At the B3LYP-D4/C-PCM with no outer waters level, the water-solvated [CrO3(H3PO4)] complex (tetrahedral, singlet, ligand bound by 1 phosphoryl O, protonated at phosphoryl O ×3; ligand, in any protonation state: phosphate) shows a chromium–phosphoryl O bond length of 1.877 angstrom and a Cr–O_oxo distance of 1.591 angstrom.